First-principles data

When orthorhombic HfTaNbWSi2 (space group Amm2, #38) is calculated with SCAN+rVV10 (remark: doubtful: it includes the strain energy of another functional's geometry), the configurational energy (Cm ordering taken as zero) is 0.299 meV per atom.

When rhombohedral Au3AsSe3 (space group R3c, #161) is calculated with SevenNet-l3i5 (machine-learned potential), the volume is 24.7 Å^3/atom.

We ran MACE-MPA-0 (machine-learned potential) on orthorhombic CdTeO4 (space group Pmn2_1, #31) (remark: without LO-TO splitting) and found that its maximum zone-center phonon frequency (no LO-TO splitting) is 772 cm^-1.

We ran OFR2 on hexagonal Pd2AsTe (space group P-6m2, #187) and found that its density of electronic states g(E) within roughly 0.2 eV on either side of the Fermi level is 0.539 states/eV per atom and its Fermi-surface average of v_F is 5.759 10⁵ m/s.